First-principles data

Formula	Space group	Functional	Result
Cs<sub>3</sub>AgSi<sub>4</sub>	Pmmn	r²SCAN	mean atoms-in-molecules (AIM) basin volume for Cs 41.6 Å³; mean atoms-in-molecules (AIM) basin volume for Ag 26.8 Å³; mean atoms-in-molecules (AIM) basin volume for Si 33.2 Å³
BaLaPd<sub>2</sub>Sn<sub>4</sub>	Amm2	r²SCAN	mean atoms-in-molecules (AIM) basin volume for Ba 27.0 Å³; mean atoms-in-molecules (AIM) basin volume for La 25.4 Å³; mean atoms-in-molecules (AIM) basin volume for Pd 23.5 Å³; mean atoms-in-molecules (AIM) basin volume for Sn 28.5 Å³
Mn<sub>2</sub>Te<sub>3</sub>	C2/m	r2SCAN+rVV10	mean atoms-in-molecules (AIM) basin volume for Mn 12.9 Å³; mean atoms-in-molecules (AIM) basin volume for Te 35.4 Å³
CsSi	P-43n	r²SCAN	mean atoms-in-molecules (AIM) basin volume for Cs 42.1 Å³; mean atoms-in-molecules (AIM) basin volume for Si 36.6 Å³
Au<sub>2</sub>S	Cmcm	r²SCAN	mean atoms-in-molecules (AIM) basin volume for Au 26.0 Å³; mean atoms-in-molecules (AIM) basin volume for S 19.6 Å³
BaAuGa2Ge	I4mm	r²SCAN	mean atoms-in-molecules (AIM) basin volume for Ba 25.6 Å³; mean atoms-in-molecules (AIM) basin volume for Au 26.8 Å³; mean atoms-in-molecules (AIM) basin volume for Ga 18.4 Å³; mean atoms-in-molecules (AIM) basin volume for Ge 24.2 Å³
SrNi<sub>3</sub>Au<sub>2</sub>	P6/mmm	r²SCAN	mean atoms-in-molecules (AIM) basin volume for Sr 17.1 Å³; mean atoms-in-molecules (AIM) basin volume for Ni 14.8 Å³; mean atoms-in-molecules (AIM) basin volume for Au 20.4 Å³
ZrP<sub>2</sub>S<sub>6</sub>	Fdd2	r2SCAN+rVV10	mean atoms-in-molecules (AIM) basin volume for Zr 12.6 Å³; mean atoms-in-molecules (AIM) basin volume for P 10.8 Å³; mean atoms-in-molecules (AIM) basin volume for S 33.3 Å³
BaSr<sub>2</sub>Al<sub>2</sub>Sb<sub>4</sub>	C2/m	r2SCAN+rVV10	mean atoms-in-molecules (AIM) basin volume for Ba 27.4 Å³; mean atoms-in-molecules (AIM) basin volume for Sr 22.5 Å³; mean atoms-in-molecules (AIM) basin volume for Al 13.0 Å³; mean atoms-in-molecules (AIM) basin volume for Sb 49.0 Å³
CuCoPdS<sub>4</sub>	Imma	r²SCAN	mean atoms-in-molecules (AIM) basin volume for Cu 13.8 Å³; mean atoms-in-molecules (AIM) basin volume for Pd 13.7 Å³; mean atoms-in-molecules (AIM) basin volume for Co 9.1 Å³; mean atoms-in-molecules (AIM) basin volume for S 19.3 Å³
ScGa<sub>2</sub>AlS<sub>6</sub>	C2/c	r²SCAN	mean atoms-in-molecules (AIM) basin volume for Sc 10.1 Å³; mean atoms-in-molecules (AIM) basin volume for Ga 12.4 Å³; mean atoms-in-molecules (AIM) basin volume for Al 4.8 Å³; mean atoms-in-molecules (AIM) basin volume for S 26.8 Å³
Na2TlIn3I6	C2/m	r2SCAN+rVV10	mean atoms-in-molecules (AIM) basin volume for Na 10.5 Å³; mean atoms-in-molecules (AIM) basin volume for Tl 33.0 Å³; mean atoms-in-molecules (AIM) basin volume for In 32.5 Å³; mean atoms-in-molecules (AIM) basin volume for I 51.9 Å³
MgZr<sub>2</sub>Rh<sub>2</sub>	Immm	r²SCAN	mean atoms-in-molecules (AIM) basin volume for Mg 6.0 Å³; mean atoms-in-molecules (AIM) basin volume for Zr 15.8 Å³; mean atoms-in-molecules (AIM) basin volume for Rh 27.1 Å³
Rb<sub>4</sub>AuHBr<sub>2</sub>	P2/m	r2SCAN+rVV10	mean atoms-in-molecules (AIM) basin volume for Rb 30.7 Å³; mean atoms-in-molecules (AIM) basin volume for Au 49.9 Å³; mean atoms-in-molecules (AIM) basin volume for H 28.3 Å³; mean atoms-in-molecules (AIM) basin volume for Br 48.3 Å³
Na<sub>3</sub>CmF<sub>8</sub>	I4/mmm	r²SCAN	mean atoms-in-molecules (AIM) basin volume for Na 7.9 Å³; mean atomic basin volume of curium from Bader analysis 13.8 Å³; mean atoms-in-molecules (AIM) basin volume for F 14.6 Å³
TiFeAs	P4/nmm	r²SCAN	mean atoms-in-molecules (AIM) basin volume for Ti 10.8 Å³; mean atoms-in-molecules (AIM) basin volume for Fe 11.7 Å³; mean atoms-in-molecules (AIM) basin volume for As 20.5 Å³